Ca$_{3}$Ni$_{8}$In (space group R3m, #160) (external pressure of 10 GPa) was studied in SG4, where its density of states within about 0.4 eV of the Fermi level equals 0.780 states/eV per atom.

Ba7FeBi2O2 (space group I4/mmm) was studied in PBEsol, where its computed band gap equals 0.0 eV.